First-principles data

Formula & Symmetry & Case & Theory & Ionisation energy [eV] \\
\hline
orthorhombic AgNO3 & P21212, orthorhombic & (001) slab, 5.1 Å film & DFT-PBEsol & 6.72 \\
monoclinic Sn5SrTe6 & C2/m, monoclinic & (010) slab, 13.5 Å film & DFT-r2SCAN & 4.85 \\